DFT results

thallium yttrium chloride TlY2Cl7 (space group P21/c) by r²SCAN+rVV10 → volume 26.8 Å³/atom
titanium nitride Ti5N4 (space group I4/m) by PBEsol → volume 10.3 Å³/atom